DFT results

We ran r²SCAN on cubic Ru<sub>2</sub>VSc in #225 and found that its heat of formation is -0.50 eV/atom.
We ran PBE linear response, mean field on rhombohedral TiPdF<sub>6</sub> in #148 (transition: Néel) and found that its Néel temperature in the mean-field approximation (linear response) is 62 K.
When hexagonal RbScSe<sub>2</sub>O<sub>6</sub> in #186 is calculated with PBE, the density is 3.58 g cm⁻³, the E<sub>compound</sub> − E<sub>competing</sub> phases is -49 meV per atom and the cohesive energy of the solid is 4.64 eV/atom.
We ran r2SCAN+U on orthorhombic MoAlLi<sub>2</sub>O<sub>4</sub> in #36 and found that its site magnetic moment (max.) is 1.56 μ_B, its J<sub>s</sub> is 0.00 T and its ferromagnetic stabilization energy relative to the lowest competing magnetic order is -621 meV per magnetic atom.